With r²SCAN, we obtain for an extra Rh atom in amorphous HfSiO4 (mean over cells' lowest sites) (remark: not checked against measurements; a learned potential made the glass) a trap level Et − Ev (3+/2+) of 0.75 eV, a trap level Et − Ev (2+/+) of 1.85 eV, a trap level Et − Ev (+/0) of 2.65 eV and a trap level Et − Ev (0/-) of 2.97 eV.
Calculations on SiH3(OH) on the (101) face of low-cristobalite SiO2 bearing 4.9 single silanol groups per nm² (molecular adsorbate, areal density 0.61 nm⁻²) with r²SCAN+rVV10 (remark: this method missed its lab check) yield an E_slab+ads − E_slab − E_ads,free of -0.73 eV.
With HSE06-D3(BJ)//r²SCAN+rVV10, we obtain for the etch step (*Si)GeBr3 → *SiBr + GeBr2(g) (GeBr2 leaving) on Si(111) with one H bonded to every outermost Si atom (surface unit cell of 1.15 nm²) (remark: r2SCAN+rVV10 missed its lab check on desorption) an energy of reaction with the products at infinite separation of 1.00 eV and an E_des(product) of 0.54 eV.
With r²SCAN+rVV10, we obtain for an N atom (bonded to O, and to 2 Ni and Al of the surface) of intact adsorbed NO on clean NiAl(110) (coverage 1.08 × 10¹⁴ cm⁻²) a d(N–O) of 1.42 Å, a bond length between adsorbate N and surface Ni of 1.88 Å, a bond length between adsorbate N and surface Al of 1.93 Å and a vertical position with respect to the top non-H surface atom prior to adsorption of 0.5 Å.
With rev-vdW-DF2, we obtain for the α-Al2O3(0001)-supported Ta_2 cluster (bare support) (most favorable adsorption geometry found, cluster unreacted with the surface) (remark: the same calculation in r2SCAN+rVV10 missed its lab check) an island binding energy per atom with respect to well-separated adatoms (> 0 if bound) of 0.99 eV, an E_detach (one atom to an isolated adatom) of 1.97 eV, an E_f/atom, referenced to the bulk metal of 3.52 eV and an E_bind per atom, free-atom reference (positive = stable) of 4.73 eV.
Calculations on a single gas-phase pair of neutral Ne and Sr atoms (state: lowest found, ratio: interaction energy / unscreened nuclear repulsion energy) with scalar-relativistic r²SCAN (remark: not checked against measurements) yield a screening function φ(0.5 Å) of 0.0733, a screening function φ(0.6 Å) of 0.0514, a screening function φ(0.7 Å) of 0.0351, a screening function φ(0.8 Å) of 0.0242, a screening function φ(0.9 Å) of 0.0172 and a screening function φ(1 Å) of 0.0126.
Calculations on an In atom (neighbours O at 2.10, 2.12, 2.22, 2.25 and 2.64 Å; H at 1.79 Å; nearest metal Ga at 3.25 Å; 1.79 Å from the defect) at interstitial H (charge -1; as H on metal; nearest metals In at 1.8 Å, Ga at 1.8 Å, Zn at 2.8 Å, Ga at 3.0 Å and In at 3.1 Å) in amorphous indium gallium zinc oxide with an atomic ratio of In:Ga:Zn = 2:3:1 with LAK on r²SCAN geometries (remark: such values missed their lab check, which had only other elements; a learned potential made the glass; usually not the lowest form at this charge) yield a ¹¹⁵In NQCC (C_Q) of -293 MHz and an electric field gradient asymmetry parameter of 0.17.
Calculations on Cl on O's site in amorphous InGaZnO4 (at an O site originally bonded to Ga at 1.83 Å, In at 2.11 Å, In at 2.18 Å, In at 2.27 Å, Fermi level at the conduction band minimum, against ½Cl2 and ½O2) with r²SCAN (remark: a learned potential made the glass; not checked against measurements; one site in one model; the ion has left its site, so it's more like an interstitial near a neutral vacancy; includes a lasting rearrangement of the glass) yield an E_f (q = -1) of 2.60 eV.